Calculations on oxygen vacancy point defect in non-crystalline InGaZnO$_4$ (168-atom sample no. 1, Fermi level at the conduction band minimum, against ½O2) with r²SCAN (remark: a learned potential made the glass; not checked against measurements) yield a formation plus migration energy for long-range diffusion, from the lowest-energy site, charge state +2 of 3.41 eV.